The (100) surface of TiPt7 [I4/mmm] (7.8 Å film) was studied in SG4, where its density of states within about 0.2 eV of the Fermi level equals 0.992 states/eV per atom. C$_{6}$MoTa$_{4}$V [C2/m] was studied in PET-OMAD-S (machine-learned potential), where its formation energy equals -0.51 eV per atom.